hydroxylated α-cristobalite SiO₂(101) (single silanols, 4.9 OH/nm²), band of the torsion of OH bonded to Sn (one mode per cell) at the reacting site before the step Sn-O-H* + HfCl4 → Sn-O-HfCl3* + HCl (earlier: SnCl4 binds at O-H and loses Cl as HCl, then H2O replaces the grafted group's Cl with OH, releasing HCl (three times)), 1.6 nm² cell by PBEsol (remark: not checked against measurements; less sure, as it couples to atoms that were held) -> infrared intensity (per cell, field normal to the surface) 1.9 km/mol